DFT-HSE06 run on intermetallic HfPtRhIn in F-43m, #216 finished: min. optical phonon freq. at Γ (imag. as negative) = 76.12 cm-1
evGW@r2SCAN run on Sb2SnSe5 in P1 finished: computed Eg (direct) = 2.784 eV
r2SCAN+rVV10 run on intermetallic Zr3AgAu5Al3 in Imm2, #44 finished: E_form = -0.53 eV atom⁻¹
DFT-HSE06 run on Mg5SSe4 in Immm finished: computed Eg (direct) = 2.718 eV